Simulation summary

rev-vdW-DF2 predicts that PNO2Br6 in C2/m, #12 has a first-shell ⟨d⟩ at the Br site of 2.399 Å.